crystal	system	theory	remark	G(product complex) − G(separated reactants) at 25 °C [kJ mol⁻¹]
hydrolysis of the Si–Ge bond in the SiGe cluster model Si(OH)2F-GeH3 by H2O in aqueous solution	extra explicit H2O: 3, medium: pure water, mechanism: associative	ωB97M-V/C-PCM//B3LYP-D4	this method missed its lab check	-84.8
H3PO4-mediated Si–N bond cleavage in the SiF3-N(SiH3)2 cluster model of SiN_x in water	no further explicit waters, etchant at 1 mol/L, associative path	ωB97M-V/SMD//B3LYP-D4	this method missed its lab check	3.7